Simulation summary

VRh$_2$Pt [#123] by DFT-r2SCAN => states at the Fermi level per eV per atom of its element (V 3d) 1.21, states at the Fermi level per eV per atom of its element (Rh 4d) 0.72, states at the Fermi level per eV per atom of its element (Pt 5d) 0.47
KPb$_2$OsO$_6$ [#14] by DFT-r2SCAN => states at the Fermi level per eV per atom of its element (Pb 6s) 0.032, states at the Fermi level per eV per atom of its element (Pb 6p) 0.088, states at the Fermi level per eV per atom of its element (Os 5d) 0.68, states at the Fermi level per eV per atom of its element (O 2p) 0.12
La$_2$Ir$_2$O$_7$ [#227] by DFT-r2SCAN => states at the Fermi level per eV per atom of its element (La 5d) 0.050, states at the Fermi level per eV per atom of its element (La 4f) 0.015, states at the Fermi level per eV per atom of its element (Ir 5d) 1.26, states at the Fermi level per eV per atom of its element (O 2p) 0.21
MnAu$_8$Ga$_2$ [#12] by DFT-r2SCAN => states at the Fermi level per eV per atom of its element (Mn 3d) 0.20, states at the Fermi level per eV per atom of its element (Au 5d) 0.076, states at the Fermi level per eV per atom of its element (Ga 4s) 0.097, states at the Fermi level per eV per atom of its element (Ga 4p) 0.34